First-principles data

r²SCAN with the RPA's correction gives a neutral C-site vacancy in B1 VC a V_C formation energy (RPA-corrected) of -0.48 eV.